Computed values

crystal; case; functional; remark; initial-state O 1s binding-energy shift (relative to its element's mean in the defect-free film) [eV]; initial-state O 1s binding-energy shift (relative to the same atom without the defect) [eV]
amorphous InGaZnO4 generated with a cooling rate of 270 K/ps; "O atom (neighbours Zn at 1.99 Å (which has 3 O), Ga at 1.99 Å (5 O), Ga at 2.05 Å (5 O), In at 2.20 Å (6 O); 2.74 Å from the defect) at an O vacancy (charge 0; the missing O was bonded to 1 Ga and 2 Zn; nearest metals Ga at 1.5 Å, Zn at 1.7 Å, Zn at 1.9 Å, Ga at 2.7 Å and Ga at 2.7 Å)"; r²SCAN; "not checked against measurements; a learned potential made the glass; includes a lasting rearrangement of the glass; with the core hole its sign may differ"; 0.62; 1.16